clean AlN(10$\bar{1}$0) surface, surface N atom (bonded to 2 Al, and to Mo of the adsorbate; 0.2 Å above the adsorbate-free surface's top heavy atom) beside reacted MoO2Cl2 (split into ClMoO2 (on Al and N) and Cl (on Al)), coverage 1.08 per nm² by r²SCAN+rVV10 (remark: other products may be lower) => d_N-Al 1.89 angstrom, bond length between surface N and adsorbate Mo 1.84 angstrom